| crystal | space group | system | method | remark | result |
|---|---|---|---|---|---|
| MoSeTe | Pmn21, no. 31 | sheet, 1 layer | r2SCAN+rVV10 | - | work function 4.47 eV |
| hafnium zirconate | I41/a, no. 88 | - | PBEsol | - | volume 11.0 Å³/atom |
| SnGeSi6O16 | C2, no. 5 | - | PBEsol | - | formation energy -2.51 eV/atom |
| titanium tantalum carbide TiTaC2 | R-3m, no. 166 | - | PBE | doubtful: it includes the strain energy of another functional's geometry | formation energy -0.86 eV/atom |
| Si2GeSn | P3m1 | Bi substituting for Sn, 1 in 9 | PBEsol | - | density of states within about 0.4 eV of the Fermi level 0.151 states/eV per atom |
| yttrium scandium aluminum nitride YScAlN3 | P1, no. 1 | neutral yttrium vacancy defect (VY) (site 2 of 2), 24-atom cell, from the pure elements | LDA | doubtful: it includes the strain energy of another functional's geometry | formation energy 9.16 eV |
| hafnium germanate | Cmmm, no. 65 | - | PBE | - | transverse speed of sound in a polycrystal 3.760 km/s; elastic Debye temperature 554.9 K |
| Li2ZrSiO5 | P4/nmm, no. 129 | - | PBEsol | - | volume 10.9 Å³/atom |
| InSbSTe2 | R3m, no. 160 | sheet, 2 layers | r2SCAN+D3(BJ) | doubtful | electron affinity 4.92 eV |
| LaPd2Si2 | I4/mmm | (100) surface, 6.5 Å film | PBE | - | surface energy 1.34 J/m2 |
| Cd4Hg2SSe5 | P3m1, no. 156 | tellurium-for-selenium substitution (TeSe) (site 5 of 5), 1 in 15 | LDA | - | substitution energy 0.38 eV |
| zinc silicon nitride | P3m1, no. 156 | - | PBEsol | doubtful | static dielectric constant 10.6 |
| Ru-Co-Ni compound RuCoNi | P3m1, no. 156 | - | PBEsol | - | lowest optical phonon at the zone centre (negative if imaginary) 123.8 cm⁻¹ |
| Ga5P2As3 | Cm | - | GLLB-SC | - | hole mass (harmonic mean over directions) 0.171 m_e |
| Ga4Sb3P | P-43m, no. 215 | selenium-for-antimony substitution (SeSb), 16.7% Se | PBEsol+D3 | - | density of states within about 0.4 eV of the Fermi level 0.167 states/eV per atom |
| MgGePb2N4 | I-4, no. 82 | neutral germanium vacancy defect (VGe), 32-atom cell | LDA | - | density of states within about 0.4 eV of the Fermi level 0.226 states/eV per atom |